antifluorite K2Te (111) on a Ruddlesden-Popper Ba2ZrS4 (001) substrate was studied in r²SCAN+rVV10, where its separation work equals 0.39 J m⁻², its shortest nearest-neighbor distance across the interface equals 2.97 angstrom and its dipole-induced potential shift at the interface equals -0.97 eV.

PdCoO2 on SiGe(110) was studied in r²SCAN with HSE06 band edges (remark: this method failed its lab check), where its n-SBH equals 0.37 eV and its p-SBH equals 0.66 eV.